DFT results

Q: What does r2SCAN-D4//PBE0-D3(BJ) give for the gas-phase reaction AlCpMe2 → AlCpMe + Me (remark: not checked against measurements)?
A: The bond dissociation enthalpy (BDE) at 298 K is 296.7 kJ mol⁻¹.